transition-state theory on HSE06-D3(BJ)//r²SCAN+rVV10 run on β-Si3N4(0001) with 6.0 OH and 6.0 NH per nm², carrying the product of O-H* + Mo(NtBu)2(NMe2)2 → O-Mo(NtBu)2(NMe2)* + HNMe2, reaction Mo(NtBu)2(NMe2)* + H2 → MoH(NtBu)2* + HNMe2, surface cell area 1.50 nm², p = 10 Pa (remark: not checked against measurements; the precursor's own reaction is doubtful; the reference surface relaxed to a lower form; the slab has a lower form) finished: log k_b (base 10, backward reaction, s⁻¹) at 250 °C = 0.1, E_a,des of the gaseous product at 250 °C (Arrhenius) = 0.85 eV, log10(k_des/s⁻¹) of the gaseous product at 250 °C = 9.4, log10 of the reaction probability at 250 °C = -16.2
r²SCAN+rVV10 run on amorphous Al2O3 bearing 7.2 fluorine atoms per square nanometer, reaction HfCl4 → HfCl3* + Cl* at a full inhibitor layer of (dimethylamino)trimethylsilane (bound by SiMe3(NMe2) → SiMe3(NMe2)*; 0.9 per nm²), 1.11 nm² surface unit cell (remark: not checked against measurements; from a constrained structure, not a true saddle; one patch of a glass that a learned potential made; the slab has a lower form) finished: energy of the transition state with respect to the separated reactants = -0.78 eV, activation energy from the adsorbed state = 0.65 eV, ΔE‡ shift of the TS level by the inhibitor (inhibited − uninhibited, best site on each) = 0.63 eV
transition-state theory on r²SCAN+rVV10 run on bare Ru(0001) slab, reaction Al(iBu)3 → Al(iBu)2* + iBu* (Al(iBu)3 = triisobutylaluminium) at a full inhibitor layer of butanethiol (bound by BuSH → C4H9S* + ½ H2; 5.7 per nm²), less one molecule per cell,, surface cell area 1.57 nm², p = 10 Pa (remark: not checked against measurements; from a constrained structure, not a true saddle; with estimated vibrations) finished: log10 of the attempt frequency for reaction from the adsorbed state in s⁻¹ at 250 °C = 13.0, log10 of the rate constant from the adsorbed state in s⁻¹ at 250 °C = -23.6
rev-vdW-DF2//r²SCAN+rVV10 run on pristine C54-TiSi2(001), reaction C4H10O3P* + H2 → BuPO3H2 + H* at a full inhibitor layer of butylphosphonic acid (bound by BuPO3H2 → PC4H10O3* + H*; 3.8 per nm²), 1.57 nm² surface unit cell (remark: r2SCAN+rVV10 missed its lab check on layers' densities and losses; a higher saddle may lie on the way; the slab has a lower form) finished: activation energy from the adsorbed state = 0.78 eV, energy of the transition state with respect to the separated reactants = 0.76 eV
r²SCAN+rVV10 run on amorphous MoO3, OH coverage 4.1 nm⁻² (native MoOx model), reaction C2H5O* + H2 → EtOH + H* at a full inhibitor layer of ethanol (bound by EtOH + OH* → C2H5O* + H2O; 3.4 per nm²), 1.46 nm² surface unit cell (remark: one patch of a glass that a learned potential made) finished: length of the H-Mo bond created by the reaction, measured in the product = 1.97 angstrom
transition-state theory on optB88-vdW//r²SCAN+rVV10 run on bare W(110) slab, (cyclopentadienyl)trimethoxohafnium adsorbed on a full inhibitor layer of butanethiol (bound by BuSH → C4H9S* + ½ H2; 6.1 per nm²), less one molecule per cell,, surface cell area 1.48 nm², p = 10 Pa (remark: not checked against measurements; the reference layer relaxed to a lower form; with estimated vibrations) finished: log10(θ) at adsorption-desorption equilibrium for the intact molecule, 250 °C, reactions ignored = -6.1
r²SCAN+rVV10 run on bare Co(0001) slab, reaction Si(nPr)(OMe)3 → Si(nPr)(OMe)2* + OMe* (Si(nPr)(OMe)3 = trimethoxy(propyl)silane), 1.47 nm² surface unit cell (remark: this method missed its lab check on barriers; a higher saddle may lie on the way; a lower path may exist) finished: activation energy from the adsorbed state = 0.78 eV, energy of the transition state with respect to the separated reactants = -0.73 eV
transition-state theory on optB88-vdW//r²SCAN+rVV10 run on amorphous SiO2 surface with an OH density of 4.1 nm⁻², bis(ethylcyclopentadienyl)ruthenium adsorbed on a full inhibitor layer of benzoic acid (bound by PhCOOH + OH* → C7H5O2* + H2O; 3.4 per nm²), less one molecule per cell,, 1.45 nm² surface unit cell (remark: not checked against measurements; one patch of a glass that a learned potential made; the slab has a lower form; with estimated vibrations) finished: Arrhenius E_a for molecular desorption at 250 °C = 1.49 eV, lg(k_des/s⁻¹), molecular desorption, T = 150 °C = 0.5, lg(k_des/s⁻¹), molecular desorption, T = 250 °C = 3.9, lg(k_des/s⁻¹), molecular desorption, T = 350 °C = 6.2